{"formula": "orthorhombic LiSb3O4Cl2", "sg": "Amm2", "xc": "SevenNet-0 (machine-learned potential)", "mean atomic volume [Å^3/atom]": 17.1}